First-principles data

According to HSE06 on r2SCAN+rVV10 geometries, perovskite BaTiO3:Nd,Al (4 Nd_Ba + 4 Al_Ti per 8 f.u.) (one quasi-random realization, no residual stress) (remark: not checked against measurements; the frozen 4f shell biases this method) has a relative energy ΔE referenced to 0.5 perovskite BaTiO3 and 0.5 perovskite NdAlO3 of 270.3 meV per formula unit.